{"compound": "V2MoN3", "space_group": "R32", "method": "PET-OMAD-S (machine-learned potential)", "bulk elastic modulus [GPa]": 326}